Simulation summary

| Compound | Symmetry | Theory | Remark | Net moment [μB per atom] |
|---|---|---|---|---|
| Sr2V2AsO3 | P4/nmm | DFT-r2SCAN | - | 0.0 |
| Sc₆Ti₆Ta₄C₁₅ | Im-3m, No. 229 | DFT-r2SCAN | the magnetic order is undecided | 0.0 |
| NaZn₂AlO₄ | Pmn2₁, No. 31 | DFT-r2SCAN | - | 0.0 |
| CaYNiGa₃ | Cm, No. 8 | DFT-r2SCAN | - | 0.0 |
| Ti₅TaAlSnO | Pmn2₁, No. 31 | DFT-r2SCAN | the magnetic order is undecided | 0.1 |
| Ru₉Pt₈Cu₆Au₄ | Cm, No. 8 | DFT-r2SCAN | - | 0.0 |
| MnSiO₃ | C2/c, No. 15 | r2SCAN+U | - | 0.0 |
| MgHfPd2Cd | C2/m | DFT-r2SCAN | - | 0.0 |
| Ru₂GaGe | P4/mmm, No. 123 | DFT-r2SCAN | - | 0.0 |
| GdTiSiO₅ | P-1, No. 2 | r2SCAN+U | - | 0.0 |
| RbV₃O₈ | P2₁/m, No. 11 | DFT-r2SCAN | - | 0.0 |
| Ga₃SbBr₆ | P2₁, No. 4 | r2SCAN+rVV10 | - | 0.0 |
| GaB₄As₅ | I-4m2, No. 119 | r2SCAN+rVV10 | - | 0.0 |
| ThNp₃O₈ | Pm-3m, No. 221 | DFT-r2SCAN | - | 0.8 |
| BaThW₄Si₄C₂ | P4/mmm, No. 123 | DFT-r2SCAN | - | 0.0 |
| GaRe₂O₆ | P-31m, No. 162 | DFT-r2SCAN | - | 0.0 |
| MgIn3As3Te | C2/m | r2SCAN+rVV10 | the magnetic order is undecided | 0.0 |
| Mg₂Te₃O₈ | C2/c, No. 15 | DFT-r2SCAN | - | 0.0 |
| Ti₂Os₄SnSi | P4/mmm, No. 123 | DFT-r2SCAN | - | 0.0 |
| V3O | P4/nmm | DFT-r2SCAN | - | 0.0 |
| CaLuHfN3 | P3112 | DFT-r2SCAN | - | 0.0 |
| Ba₉As₂Se₆ | Pnnm, No. 58 | DFT-r2SCAN | - | 0.0 |
| CeTh3O8 | Pmmm | DFT-r2SCAN | - | 0.0 |
| BaSr₃HfSnO₇S | C2/m, No. 12 | DFT-r2SCAN | - | 0.0 |